DFT results

[r²SCAN+rVV10] vacuum-separated ZrO2 (010) slab containing 6 cation layers and constructed from the monoclinic structure (space group P21/c), with 1 × (3 O → 2 N) substitution on each surface per 27 Å² cell (remark: not checked against measurements): layer-averaged bond length for cation layer 1 (layer 1 outermost, both faces averaged) = 2.071 Å, layer-averaged bond length for cation layer 2 (layer 1 outermost, both faces averaged) = 2.149 Å, layer-averaged bond length for cation layer 3 (layer 1 outermost, both faces averaged) = 2.144 Å